{"formula": "missing oxygen atom in an amorphous InGaZnO4 network quenched at 270 K/ps", "case": "168-atom sample no. 3, Fermi level at the conduction band minimum, against ½O2", "xc": "HSE06 (relaxed in HSE06)", "remark": "a learned potential made the glass; not checked against measurements; corrected for the glass's own relaxation", "lowest formation energy plus long-range migration barrier (charge +2) [eV]": 3.70}
{"formula": "hydrogen interstitial defect in amorphous In-Ga-Zn oxide of metal composition In:Ga:Zn = 1:2:1", "case": "171-atom sample no. 5, Fermi level at the conduction band minimum, against ½H2", "xc": "HISS", "remark": "a learned potential made the glass; the activation energy is too high, to judge by measurements", "lowest formation energy plus long-range migration barrier (charge +1) [eV]": 0.94}
{"formula": "hydrogen interstitial defect in amorphous In-Ga-Zn oxide of metal composition In:Ga:Zn = 1:1:4", "case": "156-atom sample no. 5, Fermi level at the conduction band minimum, against ½H2", "xc": "DD-PBE0", "remark": "a learned potential made the glass; the activation energy is too high, to judge by measurements", "lowest formation energy plus long-range migration barrier (charge +1) [eV]": 0.88}
{"formula": "hydrogen interstitial defect in amorphous In-Ga-Zn oxide of metal composition In:Ga:Zn = 1:4:1", "case": "174-atom sample no. 4, Fermi level at the conduction band minimum, against ½H2", "xc": "HSE06", "remark": "a learned potential made the glass; the activation energy is too high, to judge by measurements", "lowest formation energy plus long-range migration barrier (charge +1) [eV]": 0.66}
{"formula": "amorphous indium gallium oxide (In:Ga = 1:2 in atomic ratio) with interstitial hydrogen", "case": "mean over samples, Fermi level at the conduction band minimum, against ½H2", "xc": "DD-PBE0", "remark": "a learned potential made the glass; the activation energy is too high, to judge by measurements", "lowest formation energy plus long-range migration barrier (charge +1) [eV]": 0.99}
{"formula": "interstitial H in amorphous In-Zn oxide (In:Zn = 2:1)", "case": "mean over samples, Fermi level at the conduction band minimum, against ½H2", "xc": "HSE06", "remark": "a learned potential made the glass; the activation energy is too high, to judge by measurements", "lowest formation energy plus long-range migration barrier (charge +1) [eV]": -0.20}
{"formula": "interstitial H in amorphous In-Ga oxide (In:Ga = 1:5)", "case": "180-atom sample no. 1, Fermi level at the conduction band minimum, against ½H2", "xc": "HSE06", "remark": "a learned potential made the glass; the activation energy is too high, to judge by measurements", "lowest formation energy plus long-range migration barrier (charge +1) [eV]": 0.98}
{"formula": "hydrogen interstitial defect in amorphous In-Ga-Zn oxide of metal composition In:Ga:Zn = 2:3:1", "case": "174-atom sample no. 7, Fermi level at the conduction band minimum, against ½H2", "xc": "HSE06 (relaxed in HSE06)", "remark": "a learned potential made the glass; the activation energy is too high, to judge by measurements", "lowest formation energy plus long-range migration barrier (charge +1) [eV]": 0.41}
{"formula": "interstitial H in amorphous In-Zn oxide (In:Zn = 1:1)", "case": "162-atom sample no. 6, Fermi level at the conduction band minimum, against ½H2", "xc": "HSE06 (relaxed in HSE06)", "remark": "a learned potential made the glass; the activation energy is too high, to judge by measurements; the highest saddle's energy is only estimated", "lowest formation energy plus long-range migration barrier (charge +1) [eV]": -0.02}
{"formula": "hydrogen interstitial defect in amorphous In-Ga-Zn oxide of metal composition In:Ga:Zn = 1:1:2", "case": "162-atom sample no. 1, Fermi level at the conduction band minimum, against ½H2", "xc": "HSE06 (relaxed in HSE06)", "remark": "a learned potential made the glass; the activation energy is too high, to judge by measurements", "lowest formation energy plus long-range migration barrier (charge +1) [eV]": 0.36}
{"formula": "interstitial H in amorphous In-Ga-Zn oxide (In:Ga:Zn = 3:1:2)", "case": "168-atom sample no. 4, Fermi level at the conduction band minimum, against ½H2", "xc": "HSE06", "remark": "a learned potential made the glass; the activation energy is too high, to judge by measurements", "lowest formation energy plus long-range migration barrier (charge +1) [eV]": -0.16}
{"formula": "hydrogen interstitial defect in amorphous In-Ga-Zn oxide of metal composition In:Ga:Zn = 3:1:1", "case": "168-atom sample no. 5, Fermi level at the conduction band minimum, against ½H2", "xc": "HISS", "remark": "a learned potential made the glass; the activation energy is too high, to judge by measurements; the highest saddle's energy is only estimated", "lowest formation energy plus long-range migration barrier (charge +1) [eV]": 0.58}
{"formula": "interstitial H in amorphous In-Ga oxide (In:Ga = 1:1)", "case": "180-atom sample no. 4, Fermi level at the conduction band minimum, against ½H2", "xc": "r2SCAN", "remark": "a learned potential made the glass; the activation energy is too high, to judge by measurements", "lowest formation energy plus long-range migration barrier (charge +1) [eV]": 0.08}
{"formula": "O vacancy in amorphous In–Ga–O with a cation ratio In:Ga of 2:1", "case": "180-atom sample no. 5, Fermi level at the conduction band minimum, against ½O2", "xc": "HSE06 (relaxed in HSE06)", "remark": "a learned potential made the glass; not checked against measurements; corrected for the glass's own relaxation", "lowest formation energy plus long-range migration barrier (charge +2) [eV]": 2.32}
{"formula": "O vacancy in amorphous In–Zn–O with a cation ratio In:Zn of 1:5", "case": "mean over samples, Fermi level at the conduction band minimum, against ½O2", "xc": "HSE06 (relaxed in HSE06)", "remark": "a learned potential made the glass; not checked against measurements", "lowest formation energy plus long-range migration barrier (charge +2) [eV]": 3.19}
{"formula": "hydrogen interstitial defect in amorphous In-Ga-Zn oxide of metal composition In:Ga:Zn = 2:2:1", "case": "168-atom sample no. 1, Fermi level at the conduction band minimum, against ½H2", "xc": "HISS", "remark": "a learned potential made the glass; the activation energy is too high, to judge by measurements", "lowest formation energy plus long-range migration barrier (charge +1) [eV]": 0.64}
{"formula": "O vacancy in amorphous Ga–Zn–O with a cation ratio Ga:Zn of 1:2", "case": "156-atom sample no. 2, Fermi level at the conduction band minimum, against ½O2", "xc": "r2SCAN", "remark": "a learned potential made the glass; not checked against measurements; corrected for the glass's own relaxation", "lowest formation energy plus long-range migration barrier (charge +2) [eV]": 4.22}
{"formula": "hydrogen interstitial defect in amorphous In-Ga-Zn oxide of metal composition In:Ga:Zn = 10:1:1", "case": "177-atom sample no. 4, Fermi level at the conduction band minimum, against ½H2", "xc": "HISS", "remark": "a learned potential made the glass; the activation energy is too high, to judge by measurements", "lowest formation energy plus long-range migration barrier (charge +1) [eV]": 0.21}
{"formula": "interstitial H in non-crystalline Ga2O3", "case": "180-atom sample no. 3, Fermi level at the conduction band minimum, against ½H2", "xc": "HSE06 (relaxed in HSE06)", "remark": "a learned potential made the glass; the activation energy is too high, to judge by measurements", "lowest formation energy plus long-range migration barrier (charge +1) [eV]": 1.16}
{"formula": "vacant O site in amorphous In–Ga–Zn oxide (In:Ga:Zn = 2:1:2)", "case": "mean over samples, Fermi level at the conduction band minimum, against ½O2", "xc": "HISS", "remark": "a learned potential made the glass; not checked against measurements", "lowest formation energy plus long-range migration barrier (charge +2) [eV]": 4.22}
{"formula": "amorphous gallium zinc oxide (Ga:Zn = 1:1 in atomic ratio) with interstitial hydrogen", "case": "162-atom sample no. 5, Fermi level at the conduction band minimum, against ½H2", "xc": "HSE06 (relaxed in HSE06)", "remark": "a learned potential made the glass; the activation energy is too high, to judge by measurements", "lowest formation energy plus long-range migration barrier (charge +1) [eV]": 0.91}
{"formula": "an O vacancy in amorphous In-Ga-Zn oxide (In:Ga:Zn = 1:3:2)", "case": "168-atom sample no. 4, Fermi level at the conduction band minimum, against ½O2", "xc": "HISS", "remark": "a learned potential made the glass; not checked against measurements; corrected for the glass's own relaxation", "lowest formation energy plus long-range migration barrier (charge +2) [eV]": 5.31}
{"formula": "amorphous indium gallium oxide (In:Ga = 3:1 in atomic ratio) with interstitial hydrogen", "case": "180-atom sample no. 8, Fermi level at the conduction band minimum, against ½H2", "xc": "r2SCAN", "remark": "a learned potential made the glass; the activation energy is too high, to judge by measurements", "lowest formation energy plus long-range migration barrier (charge +1) [eV]": -0.23}
{"formula": "vacant O site in amorphous In–Ga–Zn oxide (In:Ga:Zn = 2:1:3)", "case": "162-atom sample no. 5, Fermi level at the conduction band minimum, against ½O2", "xc": "HSE06", "remark": "a learned potential made the glass; not checked against measurements", "lowest formation energy plus long-range migration barrier (charge +2) [eV]": 3.10}
{"formula": "interstitial H in amorphous In-Ga-Zn oxide (In:Ga:Zn = 3:2:1)", "case": "174-atom sample no. 7, Fermi level at the conduction band minimum, against ½H2", "xc": "r2SCAN", "remark": "a learned potential made the glass; the activation energy is too high, to judge by measurements", "lowest formation energy plus long-range migration barrier (charge +1) [eV]": 0.00}
{"formula": "hydrogen interstitial defect in amorphous In-Ga-Zn oxide of metal composition In:Ga:Zn = 5:1:3", "case": "168-atom sample no. 4, Fermi level at the conduction band minimum, against ½H2", "xc": "HSE06", "remark": "a learned potential made the glass; the activation energy is too high, to judge by measurements", "lowest formation energy plus long-range migration barrier (charge +1) [eV]": 0.10}
{"formula": "hydrogen interstitial defect in amorphous In-Ga-Zn oxide of metal composition In:Ga:Zn = 2:1:1", "case": "171-atom sample no. 4, Fermi level at the conduction band minimum, against ½H2", "xc": "DD-PBE0", "remark": "a learned potential made the glass; the activation energy is too high, to judge by measurements", "lowest formation energy plus long-range migration barrier (charge +1) [eV]": 0.32}
{"formula": "O vacancy in amorphous Ga–Zn–O with a cation ratio Ga:Zn of 2:1", "case": "mean over samples, Fermi level at the conduction band minimum, against ½O2", "xc": "HISS", "remark": "a learned potential made the glass; not checked against measurements", "lowest formation energy plus long-range migration barrier (charge +2) [eV]": 6.18}
{"formula": "interstitial H in non-crystalline In2O3", "case": "180-atom sample no. 3, Fermi level at the conduction band minimum, against ½H2", "xc": "DD-PBE0", "remark": "a learned potential made the glass; the activation energy is too high, to judge by measurements", "lowest formation energy plus long-range migration barrier (charge +1) [eV]": -0.06}